DFT (PBEsol) run on cubic Cl3 K1 Pb1 [Pm-3m, #221] finished: Poisson's ratio (Hill) = 0.343
PBE+U run on La3Mn5TiO14 [P321] finished: lattice parameter a = 8.278 Å, cell length c = 5.365 Å
PBE+D3(BJ) run on SnZnO2 [P4mm] finished: volume per atom = 16.9 Å³/atom
optB88-vdW run on tetragonal Mg2 Pb3 Se5 [I4/mmm, #139], -1.6% strain applied along the [100] axis finished: average electron effective mass = 0.21 mₑ